Computed values

Mo2RuNi (P4/mmm) by GGA-PBEsol → resistivity times mean free path, ρλ (mean over directions) 7.224 10⁻¹⁶ Ω m², resistivity times mean free path, ρλ (in the basal plane) 7.387 10⁻¹⁶ Ω m², resistivity times mean free path, ρλ (along c) 6.920 10⁻¹⁶ Ω m², Poisson's ratio (Hill average) 0.299, longitudinal speed of sound in a polycrystal 6.541 km/s, transverse speed of sound in a polycrystal 3.501 km/s
SrCu2Cd (R-3m) by GGA-PBEsol → resistivity times mean free path, ρλ (mean over directions) 12.33 10⁻¹⁶ Ω m², resistivity times mean free path, ρλ (in the basal plane) 9.991 10⁻¹⁶ Ω m², Poisson's ratio (Hill average) 0.324, longitudinal speed of sound in a polycrystal 3.542 km/s, transverse speed of sound in a polycrystal 1.806 km/s, elastic Debye temperature 214.9 K
PtAuAgZn (P4mm) by GGA-PBEsol → resistivity times mean free path, ρλ (mean over directions) 10.29 10⁻¹⁶ Ω m², resistivity times mean free path, ρλ (in the basal plane) 10.06 10⁻¹⁶ Ω m², resistivity times mean free path, ρλ (along c) 10.79 10⁻¹⁶ Ω m², Poisson's ratio (Hill average) 0.372, longitudinal speed of sound in a polycrystal 3.861 km/s, transverse speed of sound in a polycrystal 1.744 km/s
ScY2P (R-3m) by GGA-PBEsol → resistivity times mean free path, ρλ (mean over directions) 15.78 10⁻¹⁶ Ω m², resistivity times mean free path, ρλ (in the basal plane) 14.75 10⁻¹⁶ Ω m², resistivity times mean free path, ρλ (along c) 18.33 10⁻¹⁶ Ω m², Poisson's ratio (Hill average) 0.285, longitudinal speed of sound in a polycrystal 4.539 km/s, transverse speed of sound in a polycrystal 2.490 km/s
TiNbP2 (R3m) by GGA-PBEsol → resistivity times mean free path, ρλ (mean over directions) 12.50 10⁻¹⁶ Ω m², resistivity times mean free path, ρλ (in the basal plane) 14.09 10⁻¹⁶ Ω m², resistivity times mean free path, ρλ (along c) 10.19 10⁻¹⁶ Ω m², Poisson's ratio (Hill average) 0.275, longitudinal speed of sound in a polycrystal 7.253 km/s, transverse speed of sound in a polycrystal 4.038 km/s
BaPdSn2 (R-3m) by GGA-PBEsol → resistivity times mean free path, ρλ (mean over directions) 20.77 10⁻¹⁶ Ω m², resistivity times mean free path, ρλ (in the basal plane) 17.18 10⁻¹⁶ Ω m², resistivity times mean free path, ρλ (along c) 35.70 10⁻¹⁶ Ω m², Poisson's ratio (Hill average) 0.291, longitudinal speed of sound in a polycrystal 3.576 km/s, transverse speed of sound in a polycrystal 1.942 km/s
LaYSbTe (R3m) by GGA-PBEsol → resistivity times mean free path, ρλ (mean over directions) 20.30 10⁻¹⁶ Ω m², resistivity times mean free path, ρλ (in the basal plane) 20.98 10⁻¹⁶ Ω m², resistivity times mean free path, ρλ (along c) 19.07 10⁻¹⁶ Ω m², Poisson's ratio (Hill average) 0.276, longitudinal speed of sound in a polycrystal 4.068 km/s, transverse speed of sound in a polycrystal 2.264 km/s
Ru2GaAl (P4/mmm) by GGA-PBEsol → resistivity times mean free path, ρλ (mean over directions) 5.921 10⁻¹⁶ Ω m², resistivity times mean free path, ρλ (in the basal plane) 5.880 10⁻¹⁶ Ω m², resistivity times mean free path, ρλ (along c) 6.004 10⁻¹⁶ Ω m², Poisson's ratio (Hill average) 0.287, longitudinal speed of sound in a polycrystal 6.321 km/s, transverse speed of sound in a polycrystal 3.454 km/s
ordered ScAl0.5Ga0.5 (P4/mmm) by GGA-PBEsol → resistivity times mean free path, ρλ (mean over directions) 19.40 10⁻¹⁶ Ω m², resistivity times mean free path, ρλ (in the basal plane) 19.41 10⁻¹⁶ Ω m², resistivity times mean free path, ρλ (along c) 19.39 10⁻¹⁶ Ω m², Poisson's ratio (Hill average) 0.295, longitudinal speed of sound in a polycrystal 5.625 km/s, transverse speed of sound in a polycrystal 3.032 km/s
SrRh2Zn (R-3m) by GGA-PBEsol → resistivity times mean free path, ρλ (mean over directions) 23.69 10⁻¹⁶ Ω m², resistivity times mean free path, ρλ (in the basal plane) 16.49 10⁻¹⁶ Ω m², resistivity times mean free path, ρλ (along c) 187.1 10⁻¹⁶ Ω m², Poisson's ratio (Hill average) 0.324
LaYH4 (P4/mmm), 1/1 superlattice by GGA-PBEsol → resistivity times mean free path, ρλ (mean over directions) 16.83 10⁻¹⁶ Ω m², resistivity times mean free path, ρλ (in the basal plane) 16.66 10⁻¹⁶ Ω m², resistivity times mean free path, ρλ (along c) 17.18 10⁻¹⁶ Ω m², Poisson's ratio (Hill average) 0.257, longitudinal speed of sound in a polycrystal 5.209 km/s, transverse speed of sound in a polycrystal 2.979 km/s
Y2RuAl (P4/mmm) by GGA-PBEsol → resistivity times mean free path, ρλ (mean over directions) 14.31 10⁻¹⁶ Ω m², resistivity times mean free path, ρλ (in the basal plane) 15.14 10⁻¹⁶ Ω m², resistivity times mean free path, ρλ (along c) 12.91 10⁻¹⁶ Ω m², Poisson's ratio (Hill average) 0.291, longitudinal speed of sound in a polycrystal 4.884 km/s, transverse speed of sound in a polycrystal 2.654 km/s
Ti2MoAu (P4/mmm) by GGA-PBEsol → resistivity times mean free path, ρλ (mean over directions) 10.38 10⁻¹⁶ Ω m², resistivity times mean free path, ρλ (in the basal plane) 10.04 10⁻¹⁶ Ω m², resistivity times mean free path, ρλ (along c) 11.12 10⁻¹⁶ Ω m², Poisson's ratio (Hill average) 0.375, longitudinal speed of sound in a polycrystal 4.838 km/s, transverse speed of sound in a polycrystal 2.165 km/s
TaZrWMo (P4mm) by GGA-PBEsol → resistivity times mean free path, ρλ (mean over directions) 5.451 10⁻¹⁶ Ω m², resistivity times mean free path, ρλ (in the basal plane) 5.350 10⁻¹⁶ Ω m², resistivity times mean free path, ρλ (along c) 5.665 10⁻¹⁶ Ω m², Poisson's ratio (Hill average) 0.391, longitudinal speed of sound in a polycrystal 4.460 km/s, transverse speed of sound in a polycrystal 1.886 km/s
HfRu2Ga (P4/mmm) by GGA-PBEsol → resistivity times mean free path, ρλ (mean over directions) 10.58 10⁻¹⁶ Ω m², resistivity times mean free path, ρλ (in the basal plane) 12.06 10⁻¹⁶ Ω m², resistivity times mean free path, ρλ (along c) 8.495 10⁻¹⁶ Ω m², Poisson's ratio (Hill average) 0.314, longitudinal speed of sound in a polycrystal 5.219 km/s, transverse speed of sound in a polycrystal 2.716 km/s
ScPd2Ag (P4/mmm) by GGA-PBEsol → resistivity times mean free path, ρλ (mean over directions) 46.03 10⁻¹⁶ Ω m², resistivity times mean free path, ρλ (in the basal plane) 44.09 10⁻¹⁶ Ω m², resistivity times mean free path, ρλ (along c) 50.47 10⁻¹⁶ Ω m², Poisson's ratio (Hill average) 0.318, longitudinal speed of sound in a polycrystal 4.953 km/s, transverse speed of sound in a polycrystal 2.558 km/s